DFT results

Compound  Space group  Case  Theory  Remark  Result
adsorbed Mo((CH3)3CN) on Mo(321)  -  -  r²SCAN+rVV10//rev-vdW-DF2  the same calculation in rev-vdW-DF2 missed its lab check  E_form using solid Mo and CH4, NH3 and H2 gases as references 1.46 eV
H at an interstitial site in amorphous In-Zn oxide (In:Zn = 1:5 at. ratio)  -  averaged over sites, Fermi level at EC, chemical potential from ½H2  HISS  a learned potential made the glass; not checked against measurements  formation energy in charge state +1 -0.59 eV; formation energy in charge state -1 (hydride configurations only for charge -1) 0.67 eV
N-vacancy defect near the interface between Si4O5N2 and Si(001)  -  1.7 Å into the amorphous Si4O5N2 from interface 1, site bonded to 3 Si, EF at the VBM of Si, vs. N2 molecules  DFT (r2SCAN)  one site in one model; not checked against measurements  defect formation energy in charge state +1 4.03 eV
interstitial O in amorphous In-Ga-Zn-O with an In:Ga:Zn atomic ratio of 5:1:3  -  at a site where it rests at charge 0 as a peroxide ion, with O bonded to Ga at 1.92 Å, In at 2.46 Å, In at 2.61 Å, and O bonded to Zn at 2.11 Å, In at 2.15 Å, Fermi level at the conduction band minimum, against ½O2  HSE06 (relaxed in HSE06)  a learned potential made the glass; not checked against measurements, and a related check on crystals missed; one site in one model  formation energy in charge state 0 0.98 eV; formation energy in charge state -1 0.39 eV; formation energy in charge state -2 -0.61 eV
ruthenium monoaluminide (RuAl)  Pm-3m  neutral Al vacancy  optB86b-vdW on r²SCAN geometries  not checked against measurements; the vacancy wasn't relaxed in its final electronic state; the vacancy reconstructs  formation energy with μ_Al = E_bulk(Al) 3.70 eV
adsorbed COOH on Si-terminated TaSi2(10-12)  -  -  RPBE//rev-vdW-DF2  the same calculation in rev-vdW-DF2 missed its lab check  formation energy (gas-phase references: H2O, CH4, H2) 2.01 eV
N on O's site in amorphous In-Ga oxide (In:Ga = 1:1)  -  at an O site originally bonded to Ga at 1.84 Å, Ga at 1.85 Å, In at 2.18 Å, Fermi level at the conduction band minimum, against ½N2 and ½O2  DD-PBE0  a learned potential made the glass; not checked against measurements, and a related check on crystals missed; one site in one model  formation energy in charge state +1 6.68 eV; formation energy in charge state -1 3.26 eV
PF adsorbed on Pt(111)  -  -  optB88-vdW//rev-vdW-DF2  the same calculation in rev-vdW-DF2 missed its lab check  formation energy (gas-phase references: HF, PH3, H2) -2.66 eV
substitutional F at the O site in amorphous InGaZnO4  -  site average, EF at the conduction-band edge, referenced to ½F2 and ½O2  HISS  a learned potential made the glass; not checked against measurements; some sites trap no further electrons  formation energy in charge state +1 -0.48 eV
adsorbed Mo(NH2)F6 on β-phase Mo2N(001) with a mixed Mo–N termination  -  -  optB88-vdW//rev-vdW-DF2  the same calculation in rev-vdW-DF2 missed its lab check  E_form using solid Mo and HF, NH3 and H2 gases as references -6.56 eV
surface-bound SiH2I on silicon-terminated C54-TiSi2(111)  -  -  RPBE//rev-vdW-DF2  the same calculation in rev-vdW-DF2 missed its lab check  formation energy (gas-phase references: SiH4, HI, H2) -0.79 eV
atomic H adsorbed on Si-terminated CoSi2(111) precovered with 1.3 Co(Cp) per nm²  -  1.49 nm² cell  r²SCAN+rVV10//rev-vdW-DF2  the same calculation in rev-vdW-DF2 missed its lab check on clean surfaces  formation energy relative to H2(g) -0.48 eV
SiN(C(CH3)(NCH3))(CH3) adsorbed on Rh(111)  -  -  rev-vdW-DF2  this method missed its lab check  formation energy ΔEf with respect to gaseous CH4, NH3, SiH4 and H2 1.55 eV
CH3CHC(O)CHC adsorbed on Ru(0001)  -  -  optB88-vdW//rev-vdW-DF2  the same calculation in rev-vdW-DF2 missed its lab check  formation energy (gas-phase references: CH4, H2O, H2) 3.92 eV
O at an interstitial site in amorphous Ga-Zn oxide (Ga:Zn = 5:1 at. ratio)  -  site with a peroxide configuration at q = 0, O–Ga and O–Zn bonds of 1.88 and 2.33 Å on one O and 1.96 and 2.05 Å on the other, respectively, EF at the CBM, referenced to ½O2  HSE06 (relaxed in HSE06)  a learned potential made the glass; not checked against measurements, and a related check on crystals missed; one site in one model  formation energy in charge state 0 1.42 eV; formation energy in charge state -1 0.56 eV; formation energy in charge state -2 -1.24 eV
nitrogen substituting for oxygen in amorphous indium gallium oxide with In:Ga = 3:1  -  O position with first-shell Ga at 1.89, 1.98 Å and In at 2.15, 2.45 Å in the undefected host, EF at the CB minimum, (1/2)N2 and (1/2)O2 as energy references  HISS  a learned potential made the glass; not checked against measurements, and a related check on crystals missed; a single hole may be bound too weakly; one site in one model  formation energy in charge state 0 4.88 eV